Computed values

TASK run on Ge3SbTe4Y8 (No. 166), neutral Te_Ge defect, 32-atom cell finished: DOS within ~0.4 eV of E_F = 0.241 states/eV per atom
PBEsol run on AuCoLa6Rh2 (No. 146) finished: DOS within ~0.4 eV of E_F = 0.855 states/eV per atom
HSE06 run on PtAlO4 (I41md) (remark: doubtful: the average over energy may be far from the value at the Fermi level itself, and can even change the other way) finished: DOS within ~0.4 eV of E_F = 0.393 states/eV per atom
HISS run on AuIr2Si2 (No. 139), As_Si defect, 1 in 18 finished: DOS within ~0.4 eV of E_F = 0.138 states/eV per atom
HSE06 run on TeZr2 (No. 12) finished: DOS within ~0.4 eV of E_F = 0.538 states/eV per atom
optPBE-vdW run on RuIr6Ni (P4/mmm) finished: DOS within ~0.4 eV of E_F = 1.067 states/eV per atom
PBEsol run on Nb6Mo5Cu (Immm) finished: DOS within ~0.4 eV of E_F = 0.710 states/eV per atom, Voigt–Reuss–Hill shear modulus = 81.75 GPa, VRH Young's modulus = 218.3 GPa, isotropic Poisson ratio (VRH) = 0.335, longitudinal wave velocity of the polycrystalline aggregate = 5.900 km s⁻¹, shear sound speed (polycrystalline) = 2.938 km s⁻¹
HISS run on Pt2Se10Ta2Zr (No. 156), Bi_Pt defect (site 2 of 2), 1 in 6 finished: DOS within ~0.4 eV of E_F = 0.268 states/eV per atom
PBEsol run on W2Rh9Zn (P4/mmm), Li substituting for Zn, 1 in 4 finished: DOS within ~0.4 eV of E_F = 0.770 states/eV per atom
r2SCAN+SOC run on Ba2NiP (No. 160), Sr_Ba defect (site 2 of 2), 1 in 14 finished: DOS within ~0.4 eV of E_F = 0.605 states/eV per atom
r2SCAN run on Ca2Pd3Sb2 (No. 12) finished: DOS within ~0.4 eV of E_F = 0.383 states/eV per atom
rMS-RPBEl run on Co9NbTaTi (No. 38) finished: DOS within ~0.4 eV of E_F = 0.807 states/eV per atom
r2SCAN-L run on CuNiO2 (I4122) finished: DOS within ~0.4 eV of E_F = 0.537 states/eV per atom
PBEsol run on Cr2HfN5Nb2 (No. 160), Mo_Cr defect (site 1 of 2), 1 in 8 finished: DOS within ~0.4 eV of E_F = 0.383 states/eV per atom, near-E_F spin polarization = -7.46 %, total magnetization of the cell = 14.4 μ_B, maximum local spin moment = 2.014 μ_B
PBEsol run on theta-TaN (P-6m2), Cd substituting for Ta, 1 in 18 finished: DOS within ~0.4 eV of E_F = 0.193 states/eV per atom
HISS run on Ag2V3 (No. 139) finished: DOS within ~0.4 eV of E_F = 0.525 states/eV per atom